We ran r²SCAN on CaLaPdZn (space group No. 38) and found that its color coordinate L* is 79, its CIELAB a* is -2, its CIELAB b* is 7 and its CIELAB chroma is 7. We ran r2SCAN+rVV10 shifted to the HSE06 gap on I₄O₃Pr₄ (space group No. 25) (remark: 4f levels left out) and found that its calculated absorption threshold measured from the band-gap energy is 0.41 eV, its E_onset (direct absorption, α = 10/μm) is 1.80 eV, its coefficient of direct absorption for 589 nm light is 13 per μm and its ideal solar conversion efficiency of a 0.5 micron thick PV cell without phonon-assisted absorption is 20.4 %. We ran r²SCAN on AgAl₂Sc (space group No. 62) and found that its volume per atom is 17.9 Å³/atom. When BaPdPuS3 (space group P21/m) is calculated with r²SCAN, the net magnetization is 0.00 μB per atom. We ran r2SCAN+rVV10 on SbSc₂Te (space group No. 160) and found that its volume-specific absorption cross-section σ_abs/V of a small sphere in H₂O (400–700 nm) is 13 μm²/μm³ and its volume-specific absorption cross-section σ_abs/V of a small sphere in H₂O (700–1350 nm) is 6.4 μm²/μm³. We ran r²SCAN on Mg₂SnZn (space group No. 123) and found that its ε2 at 0.5 eV excluding the intraband (Drude) term is 51, its ε2 at 0.75 eV excluding the intraband (Drude) term is 14, its ε2 at 1 eV excluding the intraband (Drude) term is 9.0, its ε2 at 1.25 eV excluding the intraband (Drude) term is 20, its ε2 at 1.5 eV excluding the intraband (Drude) term is 41 and its ε2 at 2 eV excluding the intraband (Drude) term is 29. We ran r²SCAN on Al₄Nb₃Ti₂ (space group No. 12) and found that its mean ε2 over 800–2500 nm (interband only, no Drude term) is 46. We ran r²SCAN on Co2AsTe (space group P-6m2) and found that its density of states at the Fermi energy including spin-orbit interaction is 0.52 per eV per atom. When CaGeIn₂ (space group No. 123) is calculated with r²SCAN, the ε2 at 0.5 eV excluding the intraband (Drude) term is 37, the ε2 at 0.75 eV excluding the intraband (Drude) term is 29, the ε2 at 1 eV excluding the intraband (Drude) term is 29, the ε2 at 1.25 eV excluding the intraband (Drude) term is 27, the ε2 at 1.5 eV excluding the intraband (Drude) term is 24 and the ε2 at 2 eV excluding the intraband (Drude) term is 16. When InY₃ (space group No. 221) is calculated with r²SCAN, the ε2 at 3 eV excluding the intraband (Drude) term is 7.0 and the ε2 at 5 eV excluding the intraband (Drude) term is 9.1. When CrNa₃O₆Y₂ (space group No. 12) is calculated with r2SCAN+U, the electron DOS effective mass is 3.0 mₑ, the effective conduction band density of states (300 K) is 1.3e+20 per cm³, the energy separation to the next conduction band of the same spin is 0.04 eV, the energy offset to the CBM of the other spin channel is 0.50 eV, the hole effective mass is 7.0 mₑ and the density of states effective mass of holes is 9.6 mₑ. We ran r²SCAN on CuMgSbSe₃ (space group No. 11) and found that its copper electric field gradient (Vzz) is 9.31 ×10²¹ V/m², its η of the EFG at Cu is 0.30, its Cu NQCC (absolute value) is 49.5 MHz, its maximum copper nuclear quadrupole resonance (NQR) frequency is 25.1 MHz, its magnesium electric field gradient (Vzz) is -2.38 ×10²¹ V/m² and its η of the EFG at Mg is 0.09.